Calculated properties

RuIr₂Zn in P4/mmm, No. 123 was studied in r²SCAN, where its DOS at E_F equals 0.63 per eV per atom.
Within r²SCAN, LaPdSi in P21/c is found to have a DOS at E_F of 0.39 per eV per atom.
V₃Ni₇ in C2/m, No. 12 was studied in r²SCAN, where its DOS at E_F equals 0.64 per eV per atom.
HfNiAu in Cmcm was studied in r²SCAN, where its DOS at E_F equals 0.32 per eV per atom.